First-principles data

According to r²SCAN, LaOs2B2 (I4/mmm) has a density of 10.93 g/cm³, a cohesive energy of 6.94 eV/atom and a states at Fermi level of 0.48 per eV per atom.

According to r2SCAN+U, Cs2CoFe2O6 (I-42d) has a magnetic moment of 0.00 μB/atom.

According to r2SCAN+rVV10, Na2(NH3)H2 (Cm) has a volume of 11.8 Å³/atom.

At the r2SCAN+rVV10 level, LaI2 (P-3m1) (without spin polarization) shows a formation energy of -1.58 eV/atom.

At the r²SCAN level, Fe9Si3O16 (C2) shows a calculated least direct gap of 0.17 eV.

At the PBEsol against the same structure level, LiTlO2 (I4_1/amd) (compare: structure) shows an energy in PBEsol above the lower structure in its try's report of 30 meV per atom.

According to r2SCAN+U, Na2SrV3O9 (P21/c) (remark: the magnetic order is undecided) has a largest atomic moment of 0.68 μB and a magnetisation of 0.06 T.

At the r²SCAN level, YNiSi2 (Cmcm) shows a mismatch between the filled Ni d states and palladium's of 0.52 eV.